clean Si(001)-2×1, reaction SiH4(g) → SiH3* + H* (dissociative adsorption; SiH3 goes to the Ge atom and H to the Si atom) at neighbouring atoms of two dimers in one row (bare Si and bare Ge), 2.36 nm² cell; r2SCAN+rVV10; zero-point energy correction to the activation energy from the adsorbed state -0.05 eV; ZPE contribution to the saddle-point energy relative to the separated reactants -0.01 eV; ZPE contribution to the adsorption energy of the precursor state before reaction 0.04 eV
gas-phase dissociation NO3⁺ (in loosely held pieces) → NO2⁺ + O, parent molecule: the neutral radical of the nitrato ligand; ωB97M-V//ωB97X-D3(BJ) (remark: not checked against measurements); energy change on dissociation at 0 K 0.22 eV
reaction Ni(CH3CH(CH3)NC(CH3)NC(CH3)CH3)* → Ni* + CH3CH(CH3)NC(CH3)NC(CH3)CH3* on Al/Ni-terminated NiAl(110); RPBE//rev-vdW-DF2; intrinsic activation energy of the surface step, from the adsorbed reactant 0.80 eV
(11-20) 180° domain wall in wurtzite AlP, IDB with armchair geometry; HSE06 on r2SCAN+rVV10 geometries (remark: not checked against measurements; small changes of the gap are unreliable); calculated energy band gap (of a single domain, on the supercell's k-mesh) 2.93 eV; calculated energy band gap (with the walls, on the supercell's k-mesh) 2.90 eV; ΔE_v (relative to single domain) 0.01 eV; conduction band minimum relative to that of a single domain -0.02 eV
Si, interstitial Ta, charge +1, spin 1, about C3v symmetry, nucleus: Si with 4 Si at 2.35 to 2.36 Å, 4.52 Å from the atom with the most spin, mean of 3 alike; PBEsol on HSE06 geometries (remark: the ground state is unsure; sensitive to the k-mesh; the isotropic part lacks core polarization); ²⁹Si a_iso 1.97 MHz; silicon-29 dipolar hyperfine coupling constant (A∥ − A_iso)/2 0.19 MHz
thiophene adsorbed on bare TiN(100), molecular adsorption, coverage 0.86 nm⁻²; r2SCAN+rVV10; total Bader charge summed over the adsorbate atoms, net of nuclear charge -1.03 e; Φ(with adsorbate) − Φ(without adsorbate) 0.50 eV
a shorted capacitor of wurtzite AlN (0001) between IrAl(110) electrodes, 8 cation planes thick, CsCl-type IrAl strained to fit the film, abrupt single-domain model, polarized from bottom to top, with one N moved from the film's outermost layer into the electrode at the bottom interface, one per 83 Å², neutral cell, planes counted from the interface that the polarization points away from; r2SCAN+rVV10 (remark: not checked against measurements; the electrode is strained by up to 5.8%; an electrode reconstructed); band shift due to the defect at cation plane 7, relative to E_F -0.01 eV; band shift due to the defect at cation plane 8, relative to E_F 0.01 eV
amorphous multicomponent oxide with In, Ga and Zn cations in a mole ratio of 1:2:1, O atom (bonded to 1 In, 2 Ga and 1 Zn at 1.85 to 2.49 Å), no defects, quench #3; HSE06 on r2SCAN geometries (remark: such values missed their lab check; a learned potential made the glass); ¹⁷O quadrupolar coupling constant C_Q 2.31 MHz
breaking of the Si-N bond by OH⁻(aq) in SiN_x modeled as the cluster Si(NH2)2F-NH2, 3 additional explicit H₂O, etchant at 1 mol L⁻¹, associative reaction path; PBE0-D3(BJ)/SMD//B3LYP-D4 (remark: this method missed its lab check; in ωB97M-V/SMD it lies below a neighboring minimum, so is no barrier from that side); Gibbs free energy change at 25 °C from the isolated reactants to the third transition state (transfer of hydrogen) -6.5 kJ/mol; Gibbs free energy change at 25 °C on going from the separated reactants to transition state 4 (breaking of the Si-N bond) -4.2 kJ/mol
gaseous Cu(NH3), name: amminecopper; CCSD(T)//ωB97X-D3(BJ) (remark: not checked against measurements); vertical IE 5.82 eV; adiabatic ionization energy 5.71 eV; vertical electron affinity 0.47 eV
bare Ru(0001) versus β-Si3N4(0001) with 6.0 OH and 6.0 NH per nm², initial uptake of bis(ethylcyclopentadienyl)ruthenium with no inhibitor, precursor at 10 Pa; transition-state theory on optB88-vdW//r2SCAN+rVV10 (no better than guessing on published processes) (remark: r2SCAN+rVV10 missed its lab check on sticking probabilities; first steps on ideal surfaces, not a film's selectivity; the slab has a lower form; this approach missed its lab check on selectivity; uptake on Ru(0001) may be too high); orders of magnitude in uptake-rate ratio, Ru(0001) over hydroxylated Si3N4, at 150 °C 19.1; orders of magnitude in uptake-rate ratio, Ru(0001) over hydroxylated Si3N4, at 250 °C 15.2; orders of magnitude in uptake-rate ratio, Ru(0001) over hydroxylated Si3N4, at 350 °C 12.5
bare Mo(110) surface, MoCl5 adsorbed on a full inhibitor layer of aniline (bound by aniline → C6H6N* + ½ H2; 2.6 per nm²), less one molecule per cell,, cell footprint 1.54 nm²; transition-state theory on r2SCAN+rVV10 (remark: not checked against measurements; with estimated vibrations); activation energy for molecular desorption from the Arrhenius equation at 400 °C 6.32 eV; log10 of the prefactor of molecular desorption in s⁻¹ at 400 °C 18.1; log10 of the rate constant for non-dissociative desorption in s⁻¹ at 250 °C -42.8; log10 of the rate constant for non-dissociative desorption in s⁻¹ at 400 °C -29.2; log10 of the rate constant for non-dissociative desorption in s⁻¹ at 550 °C -20.6